According to a model fitted to full electron-phonon transport (PBEsol, on bands fitted to HSE06's), tungsten sulfide selenide (space group P-3m1) (carriers: holes) has an optimised power factor S²σ for hole doping (directional mean, model calibrated on full matrix elements) of 17 μW/(cm K²). At the a model fitted to full electron-phonon transport (PBEsol, on bands fitted to HSE06's, with spin-orbit coupling) level, chalcopyrite BeSiAs2 (space group I-42d) (carriers: holes) shows an optimised power factor S²σ for hole doping (directional mean, model calibrated on full matrix elements) of 35 μW/(cm K²). At the a model fitted to full electron-phonon transport (PBEsol, on bands fitted to HSE06's, with spin-orbit coupling) level, oxovanadium(V) phosphate (space group P4/n) (carriers: holes) shows an optimised power factor S²σ for hole doping (directional mean, model calibrated on full matrix elements) of 3.9 μW/(cm K²). At the a model fitted to full electron-phonon transport (PBEsol, on bands fitted to HSE06's, with spin-orbit coupling) level, ordered In0.5Al0.5Sb (space group I-42d) (carriers: holes) shows an optimised power factor S²σ for hole doping (directional mean, model calibrated on full matrix elements) of 28 μW/(cm K²). At the a model fitted to full electron-phonon transport (PBEsol, on bands fitted to HSE06's, with spin-orbit coupling) level, zinc-blende boron monophosphide shows an optimised power factor S²σ for hole doping (directional mean, model calibrated on full matrix elements) of 120 μW/(cm K²). According to a model fitted to full electron-phonon transport (PBEsol, on bands fitted to HSE06's), boron nitride (space group P6_3/mmc) (carriers: holes) has an optimised power factor S²σ for hole doping (directional mean, model calibrated on full matrix elements) of 210 μW/(cm K²). At the a model fitted to full electron-phonon transport (PBEsol, on bands fitted to HSE06's, with spin-orbit coupling) level, Cd2AsI (space group I-42d) (carriers: holes) shows an optimised power factor S²σ for hole doping (directional mean, model calibrated on full matrix elements) of 3.5 μW/(cm K²). According to a model fitted to full electron-phonon transport (PBEsol, on bands fitted to HSE06's, with spin-orbit coupling), the rubidium gold bromide Rb4Au3Br (space group P4/mmm) has an optimised power factor S²σ for hole doping (directional mean, model calibrated on full matrix elements) of 2.6 μW/(cm K²). At the a model fitted to full electron-phonon transport (PBEsol, on bands fitted to HSE06's, with spin-orbit coupling) level, the scandium nickel arsenide ScNiAs (space group F-43m) (carriers: holes) shows an optimised power factor S²σ for hole doping (directional mean, model calibrated on full matrix elements) of 36 μW/(cm K²). At the a model fitted to full electron-phonon transport (PBEsol, on bands fitted to HSE06's) level, the cesium rubidium gold bromide Cs4Rb4Au7Br (space group P-43m) (carriers: holes) shows an optimised power factor S²σ for hole doping (directional mean, model calibrated on full matrix elements) of 3.1 μW/(cm K²). According to a model fitted to full electron-phonon transport (PBEsol, on bands fitted to HSE06's, with spin-orbit coupling), chalcopyrite CuBTe2 (carriers: holes) has an optimised power factor S²σ for hole doping (directional mean, model calibrated on full matrix elements) of 74 μW/(cm K²). According to a model fitted to full electron-phonon transport (PBEsol, on bands fitted to HSE06's, with spin-orbit coupling), indium(II) telluride (space group P6_3/mmc) (carriers: holes) has an optimised power factor S²σ for hole doping (directional mean, model calibrated on full matrix elements) of 6.7 μW/(cm K²). At the a model fitted to full electron-phonon transport (PBEsol, on bands fitted to HSE06's, with spin-orbit coupling) level, GaSiAsSe (space group P-6m2) shows an optimised power factor S²σ for hole doping (directional mean, model calibrated on full matrix elements) of 12 μW/(cm K²).